Diffusion of interstitial B in Al3 Ti1 (space group I4/mmm) (slowest axis ∥ [001]) was studied in r2SCAN+rVV10 + harmonic transition-state theory on rescaled r2SCAN geometries and vibrations (remark: not checked against measurements), where its log10 diffusivity (m²/s, T = 100 °C) equals -32.6, its log10 diffusivity (m²/s, T = 400 °C) equals -20.3, its log10 diffusivity (m²/s, T = 800 °C) equals -14.7, its activation energy for diffusion from the Arrhenius slope at 400 °C equals 2.03 eV and its log₁₀[D₀/(m² s⁻¹)] at 400 °C equals -5.1.

Within PBEsol + harmonic transition-state theory on rescaled r2SCAN geometries and vibrations, diffusion of interstitial B in Si1 Ti1 (space group Pnma) (in the direction of most rapid transport, [010]) (remark: not checked against measurements; most of the impurity would be trapped at vacancies, so a measured diffusivity would be lower) is found to have a log10 diffusivity (m²/s, T = 100 °C) of -31.2, a log10 diffusivity (m²/s, T = 400 °C) of -20.2, a log10 diffusivity (m²/s, T = 800 °C) of -15.0, an activation energy for diffusion from the Arrhenius slope at 400 °C of 1.84 eV and a log₁₀[D₀/(m² s⁻¹)] at 400 °C of -6.4.

Within RPBE + harmonic transition-state theory on rescaled r2SCAN geometries and vibrations, diffusion of interstitial F in Hf1 N1 (space group Fm-3m) (remark: not checked against measurements; most of the impurity would be trapped at vacancies, so a measured diffusivity would be lower) is found to have a log10 diffusivity (m²/s, T = 100 °C) of -27.8, a log10 diffusivity (m²/s, T = 400 °C) of -18.2, a log10 diffusivity (m²/s, T = 800 °C) of -13.7, an activation energy for diffusion from the Arrhenius slope at 400 °C of 1.61 eV and a log₁₀[D₀/(m² s⁻¹)] at 400 °C of -6.1.

Within PBEsol + harmonic transition-state theory on rescaled r2SCAN geometries and vibrations, diffusion of interstitial F in Si2 Ti1 (space group Fddd) (a shortest and c longest, fastest direction ∥ [100]) (remark: not checked against measurements; most of the impurity would be trapped at vacancies, so a measured diffusivity would be lower) is found to have a log10 diffusivity (m²/s, T = 100 °C) of -10.7, a log10 diffusivity (m²/s, T = 400 °C) of -9.0, a log10 diffusivity (m²/s, T = 800 °C) of -8.1, an activation energy for diffusion from the Arrhenius slope at 400 °C of 0.32 eV and a log₁₀[D₀/(m² s⁻¹)] at 400 °C of -6.6.